DFT results

formula, symmetry, system, measured, theory, conduction band minimum below the vacuum level [eV]
wurtzite CdTe, P63mc, "(10-10) surface, 4.0 Å film", CdTe (F-43m): electron affinity 4.5 eV (300 K), DFT (LDA), 3.9